Computed values

| compound | case | theory | remark | solution energy (taking up β-Ga2O3 and NH3 and giving off wurtzite ZnO and H2O) [eV per Ga] |
|---|---|---|---|---|
| free-standing wurtzite (P6_3mc) ZnO(0001) slab with 7 cation layers | 2×2 cell, with 2 × (OH⁻ added on the positive face and H⁺ added on the negative face), doped with 1 Ga for Zn and 1 N for O per 36 Å² cell, dopants in the middle layers | LDA on r2SCAN+rVV10 geometries | not checked against measurements | 1.375 |